Calculated properties

LaInHgS₃ (Cmcm) by r2SCAN → Debye temperature derived from elastic moduli 169.1 K
Ba₅Bi₂OS (P4/mmm) by r2SCAN → Debye temperature derived from elastic moduli 192.2 K
FePt2Mn (Pmmm) by rVV10 (remark: not the ground state) → Debye temperature derived from elastic moduli 293.7 K
Hf₄IrZn₃ (Pmmm) by PBEsol → Debye temperature derived from elastic moduli 226.2 K
VRhTe (F4̄3m) by r2SCAN → Debye temperature derived from elastic moduli 243.0 K
CuAu-ordered InGaP2 (P-4m2) by r2SCAN → Debye temperature derived from elastic moduli 364.1 K
Ca₂MgO₃ (P3̄m1) by PBEsol → Debye temperature derived from elastic moduli 693.0 K
Mg2MnWO6 (P21/c) by PET-OMat-S (machine-learned potential) → Debye temperature derived from elastic moduli 488.7 K